Simulation summary

| Crystal | Space group | System | Method | Remark | Result |
|---|---|---|---|---|---|
| PtAl3 | Pnma | (110) surface, 7.6 Å film | HSE12s | - | electronic density of states near the Fermi level (within about 0.2 eV) 0.304 states/eV per atom |
| Al₄AgAu₃La₂ | P4̄m2, tetragonal | neutral Al vacancy (site 1 of 3), relative to the pure elements, supercell of 30 atoms | r²SCAN | - | E_form 2.08 eV |
| face-centered cubic Co | - | substitutional Hf dopant, 12.5% Hf doping | HSE | - | electronic density of states near the Fermi level (within about 0.4 eV) 0.241 states/eV per atom; spin polarization near EF 46.45 %; cell spin magnetic moment 11.32 μB; largest local spin magnetic moment μ_spin 1.848 μB |
| InGa7Sb8 | Pmm2 | neutral Sb vacancy (site 6 of 6), 32-atom cell, from the pure elements | r²SCAN | - | E_form 3.24 eV |
| Ti3Co2 | P4/mmm | - | MEAM (force field) | - | elastic tensor component C44 100.8 GPa; Poisson's ratio (Hill) 0.267; aggregate compressional wave velocity VP 6.440 km s⁻¹; polycrystalline shear wave velocity 3.629 km s⁻¹; Debye temperature from elastic wave velocities 505.0 K |
| Al₂RhRu₂Nb | P4mm, tetragonal | (110) slab, 6.5 Å thick layer | GAM | doubtful: it includes the strain energy of another functional's geometry | γ_surf 2.50 J m-2 |
| Ta₂HfK₃O₉ | P3̄m1, trigonal | Sb dopant on a Ta site, 1/6 substitution | GGA-PBEsol | - | substitution energy E_sub 5.40 eV |
| AgPt₄ | R3̄m, rhombohedral | neutral Pt vacancy (next to 3 Ag and 9 Pt), periodic cell with 35 atoms | vdW-DF2 | - | electronic density of states near the Fermi level (within about 0.4 eV) 1.186 states/eV per atom |